First-principles data

| compound | space group | method | result |
|---|---|---|---|
| lanthanum gallium silicide La$_{3}$Ga$_{4}$Si$_{2}$ | C2/m, No. 12 | r2SCAN meta-GGA | states at the Fermi level 0.30 per eV per atom |
| cesium lithium cadmium fluoride CsLiCdF$_{4}$ | P2$_{1}$/m, No. 11 | r2SCAN meta-GGA | nearest neighbours (Li–F) 1.79 Å; nearest neighbours (Cd–F) 2.18 Å; nearest neighbours (Cs–F) 2.77 Å |
| TlUS3 | Pm-3m | r2SCAN+rVV10 | largest spin moment within a sphere 1.19 μB |
| Pt12Zn3Ge | P4/mmm | r2SCAN meta-GGA | mean Bader basin volume (Pt) 16.4 Å³; mean Bader basin volume (Zn) 9.7 Å³; mean Bader basin volume (Ge) 11.8 Å³ |